[r²SCAN] (010) IrTe5 surface (C2/m), 10.2-Å-thick slab: density of states within about 0.2 eV of the Fermi level = 0.517 states/eV per atom
[r²SCAN] Zn4Hg2InCd5S12 (P3m1), distant dopant pair (remark: doubtful: the reference from which the result counts may be unsound): interaction energy of the pair (negative for attraction) = 0.039 eV